Computed values

When Ba2YInSe5 in Cmc21 (temperature: 300) is calculated with HSE, the c-axis κl at room temperature obtained by solving the BTE at the HSE06 level is 0.99 W/(m·K).
We ran HSE on Ag3Ga3SiSe8 in P-4 (temperature: 300) and found that its c-axis κl at room temperature obtained by solving the BTE at the HSE06 level is 1.03 W/(m·K).